Simulation summary

## rearranged amorphous SiO2 with OH, then modified by adding 2.8 HF per nm², recoil ejection of SiF2 from the surface, kick along the outward normal to the group SiF2 as a whole, which has 2 Si-O bonds to the surface and whose Si lies 3.09 Å below the highest atom, 1.45 nm² cell at 0 K
DFT-r2SCAN results
remark: a learned potential made the glass; on a coarse k-mesh that may miss the band edges
theoretical band gap of the slab (before the kick): 6.34 eV

## HfO2 [P21/c], cleavage through a sheet of interstitial H in the (-111) plane, baddeleyite structure, axes a < b < c, β = 100°, 4.57 H per nm² or 2 per primitive cell of the plane, neutral cell, cut between atomic planes 0.67 Å apart, with O outermost on both sides, with H on the relaxed surface after cleaving
DFT-r2SCAN results
remark: on a k-mesh that may miss the band edges
theoretical band gap of the slab (with its surface states): 4.32 eV

## rearranged form of amorphous Al2O3 with OH, then modified (added HF: 7.2 per nm²), recoil ejection of AlF2 from the surface, kick along the outward normal to the group AlF2 as a whole, which has 1 Al-O and 2 Al-F bonds to the surface and whose Al lies 1.99 Å below the highest atom, 1.11 nm² cell at 0 K
DFT-r2SCAN results
remark: a learned potential made the glass; on a coarse k-mesh that may miss the band edges
theoretical band gap of the slab (before the kick): 4.69 eV

## aluminum phosphide AlP [F-43m, no. 216], (100) surface plane, 19.2 Å slab, relaxed in the 1×1 cell, cut between atomic planes 1.37 Å apart, with Al outermost on one side and P on the other
DFT-r2SCAN results
remark: may depend on the slab's thickness; on a k-mesh that may miss the band edges
theoretical band gap of the slab (with its surface states): 0.00 eV